Simulation summary

Compound & Case & Functional & Remark & Result \\
\hline
amorphous SiO2 surface with 4.1 OH groups per nm² & band of the O-H stretch of OH bonded to Hf (the lower in wavenumber of 2 such; one mode per cell) at the reacting site before the step O-H* + O-Hf(OH)3* → (O)2Hf(OH)2* + H2O (earlier: HfCl4 binds at O-H and loses Cl as HCl, then H2O replaces the grafted group's Cl with OH, releasing HCl (three times)), slab model with a cell area of 1.5 nm² & rev-vdW-DF2 & such values missed their lab check in r2SCAN+rVV10; one small patch, and a learned potential made the glass & harmonic wavenumber 3703 1/cm \\
bare a-InGaZnO4 & band of the Al-O stretch of O bonded to Al and three Zn (mixed with the motion of the slab's own bonds; one mode per cell) at the reacting site before the step AlMe2* → AlMe* + Me* (earlier: AlMe3 monomer dissociates at its bond to Me), slab model with a cell area of 1.2 nm² & rev-vdW-DF2 & such values missed their lab check in r2SCAN+rVV10; one small patch, and a learned potential made the glass & harmonic wavenumber 642 1/cm \\
Si(100)-(2×1), with one H on each dimer atom & gain peak (mostly the Si-H stretch of SiH bonded to three Si; the higher in wavenumber of 2 such) in the infrared difference spectrum (after less before, reacting groups only, field normal to the surface, 20 cm-1 line width) of the step Si-H* + Hf(MeCp)2Me(OMe) → Si-Hf(MeCp)2(OMe)* + CH4, 1.2 nm² cell & r2SCAN+rVV10 & the product may have lower forms & harmonic wavenumber 2200 1/cm \\
Ru(0001) (clean) & band of the C-H stretch of CH3 bonded to N (the 7th highest in wavenumber of 7 such; one mode per cell) at the reacting site after the step Ta(NMe2)5 → Ta(NMe2)4* + NMe2*, slab model with a cell area of 1.0 nm² & r2SCAN+rVV10 & such values missed their lab check in r2SCAN+rVV10; the product may have lower forms & harmonic wavenumber 2722 1/cm; Morse-corrected vibrational frequency 2586 1/cm; ω_harm (D in place of H) 1984 1/cm \\